Mn3O4F2 (P2_1/c)
functional: r²SCAN+U
shortest Mn–O distance: 1.84 angstrom
shortest Mn–F distance: 1.96 angstrom

MoZr (Imma)
functional: DFT (r2SCAN)
distance between nearest molybdenum atoms: 2.61 angstrom
shortest Zr–Mo distance: 2.91 angstrom